Computed values

| Compound | System | Method | Remark | Result |
|---|---|---|---|---|
| an isolated pair of neutral Cl and Mo atoms | lowest electronic state found, relative to the separate atoms | scalar-relativistic ωB97M-V | not checked against measurements | interatomic potential energy U(r) at r = 1.2 Å 47.59 eV; interatomic potential energy U(r) at r = 1.3 Å 30.06 eV; interatomic potential energy U(r) at r = 1.4 Å 18.65 eV; interatomic potential energy U(r) at r = 1.5 Å 10.91 eV; interatomic potential energy U(r) at r = 1.6 Å 5.742 eV; interatomic potential energy U(r) at r = 1.8 Å -0.337 eV |
| single gas-phase pair of neutral Na and Cd atoms | state: lowest found, energy reference: free atoms | scalar-relativistic ωB97M-V | not checked against measurements | interatomic potential energy U(r) at r = 1.8 Å 4.646 eV; interatomic potential energy U(r) at r = 2 Å 2.480 eV; interatomic potential energy U(r) at r = 2.2 Å 1.292 eV; interatomic potential energy U(r) at r = 2.4 Å 0.624 eV; interatomic potential energy U(r) at r = 2.6 Å 0.254 eV; interatomic potential energy U(r) at r = 2.8 Å 0.059 eV |
| single gas-phase pair of neutral Br and Bi atoms | state: lowest found, energy reference: free atoms | scalar-relativistic CCSD(T) | not checked against measurements; lacks spin-orbit coupling, which matters here | interatomic potential energy U(r) at r = 1.1 Å 172.1 eV; interatomic potential energy U(r) at r = 1.2 Å 114.1 eV; interatomic potential energy U(r) at r = 1.3 Å 76.66 eV; interatomic potential energy U(r) at r = 1.4 Å 51.58 eV; interatomic potential energy U(r) at r = 1.5 Å 34.42 eV; interatomic potential energy U(r) at r = 1.6 Å 22.53 eV |
| single gas-phase pair of neutral Mn and Tc atoms | state: lowest found, energy reference: free atoms | scalar-relativistic CCSD(T) | not checked against measurements | interatomic potential energy U(r) at r = 0.3 Å 7126.3 eV; interatomic potential energy U(r) at r = 0.35 Å 4760.0 eV; interatomic potential energy U(r) at r = 0.4 Å 3319.7 eV; interatomic potential energy U(r) at r = 0.45 Å 2377.3 eV; interatomic potential energy U(r) at r = 0.5 Å 1740.8 eV; interatomic potential energy U(r) at r = 0.6 Å 978.2 eV |
| single gas-phase pair of neutral O and Se atoms | state: lowest found, energy reference: free atoms | scalar-relativistic r2SCAN | not checked against measurements | interatomic potential energy U(r) at r = 0.15 Å 9131.8 eV; interatomic potential energy U(r) at r = 0.2 Å 5240.9 eV; interatomic potential energy U(r) at r = 0.25 Å 3358.4 eV; interatomic potential energy U(r) at r = 0.3 Å 2246.8 eV; interatomic potential energy U(r) at r = 0.35 Å 1525.5 eV; interatomic potential energy U(r) at r = 0.4 Å 1064.4 eV |
| single gas-phase pair of neutral N and Na atoms | state: lowest found, energy reference: free atoms | scalar-relativistic CCSD(T) | not checked against measurements | interatomic potential energy U(r) at r = 0.3 Å 845.9 eV; interatomic potential energy U(r) at r = 0.35 Å 592.4 eV; interatomic potential energy U(r) at r = 0.4 Å 421.0 eV; interatomic potential energy U(r) at r = 0.45 Å 303.7 eV; interatomic potential energy U(r) at r = 0.5 Å 222.2 eV; interatomic potential energy U(r) at r = 0.6 Å 124.0 eV |
| an isolated pair of neutral Tc and Cs atoms | lowest electronic state found, relative to the separate atoms | scalar-relativistic ωB97M-V | not checked against measurements | interatomic potential energy U(r) at r = 2.4 Å 0.247 eV; interatomic potential energy U(r) at r = 2.6 Å -0.230 eV |
| single gas-phase pair of neutral Fe and Ba atoms | state: lowest found, energy reference: free atoms | scalar-relativistic MP2 | not checked against measurements | interatomic potential energy U(r) at r = 0.4 Å 4192.3 eV; interatomic potential energy U(r) at r = 0.45 Å 2983.1 eV; interatomic potential energy U(r) at r = 0.5 Å 2126.0 eV; interatomic potential energy U(r) at r = 0.6 Å 1148.1 eV; interatomic potential energy U(r) at r = 0.7 Å 671.4 eV; interatomic potential energy U(r) at r = 0.8 Å 404.0 eV |
| single gas-phase pair of neutral Fe and Kr atoms | state: lowest found, energy reference: free atoms | scalar-relativistic PBE0 | not checked against measurements | interatomic potential energy U(r) at r = 1.2 Å 47.46 eV; interatomic potential energy U(r) at r = 1.3 Å 31.32 eV; interatomic potential energy U(r) at r = 1.4 Å 20.88 eV; interatomic potential energy U(r) at r = 1.5 Å 14.05 eV; interatomic potential energy U(r) at r = 1.6 Å 9.597 eV; interatomic potential energy U(r) at r = 1.8 Å 4.505 eV |
| an isolated pair of neutral Al and Cs atoms | lowest electronic state found, relative to the separate atoms | scalar-relativistic LDA | not checked against measurements | interatomic potential energy U(r) at r = 2 Å 4.098 eV; interatomic potential energy U(r) at r = 2.2 Å 1.748 eV; interatomic potential energy U(r) at r = 2.4 Å 0.482 eV; interatomic potential energy U(r) at r = 2.6 Å -0.195 eV; interatomic potential energy U(r) at r = 2.8 Å -0.529 eV |
| single gas-phase pair of neutral Ca and Te atoms | state: lowest found, energy reference: free atoms | scalar-relativistic MP2 | not checked against measurements | interatomic potential energy U(r) at r = 0.25 Å 10683.9 eV; interatomic potential energy U(r) at r = 0.3 Å 6978.7 eV; interatomic potential energy U(r) at r = 0.35 Å 4708.1 eV; interatomic potential energy U(r) at r = 0.4 Å 3310.0 eV; interatomic potential energy U(r) at r = 0.45 Å 2410.6 eV; interatomic potential energy U(r) at r = 0.5 Å 1808.7 eV |
| single gas-phase pair of neutral C and Ge atoms | state: lowest found, energy reference: free atoms | scalar-relativistic PBE0 | not checked against measurements | interatomic potential energy U(r) at r = 0.4 Å 785.9 eV; interatomic potential energy U(r) at r = 0.45 Å 555.6 eV; interatomic potential energy U(r) at r = 0.5 Å 399.0 eV; interatomic potential energy U(r) at r = 0.6 Å 217.5 eV; interatomic potential energy U(r) at r = 0.7 Å 126.5 eV; interatomic potential energy U(r) at r = 0.8 Å 76.72 eV |